Computed values

formula  symmetry  case  theory  result
GaB5P6  P1  Ge dopant on a B site (Ge_B) (site 3 of 5), substituted fraction x = 1/10  r2SCAN meta-GGA  a-axis lattice constant 3.328 Å; lattice parameter b 5.489 Å; unit-cell edge length c 9.060 Å; mean dopant-site bond length (CN = 4) 2.273 Å; relative change in volume per atom 4.661 %
Sn3Pb4S7  Cm  As dopant on a S site (As_S) (site 2 of 7), substituted fraction x = 1/21  DFT (PBEsol)  a-axis lattice constant 7.119 Å; lattice parameter b 4.139 Å; unit-cell edge length c 23.64 Å; mean dopant-site bond length (CN = 6) 2.890 Å; relative change in volume per atom -0.173 %
CdInAsS  R3m  -  HSE06 hybrid DFT  a-axis lattice constant 4.254 Å; unit-cell edge length c 20.75 Å; density 5.120 g/cm³; average distance from each atom to its closest neighbor 2.572 Å; minimum interatomic distance 2.538 Å
BiAgBa  P4/nmm  Au dopant on an Ag site (Au_Ag), substituted fraction x = 1/8  r2SCAN meta-GGA  a-axis lattice constant 5.071 Å; unit-cell edge length c 7.751 Å; mean dopant-site bond length (CN = 4) 3.038 Å; relative change in volume per atom 0.025 %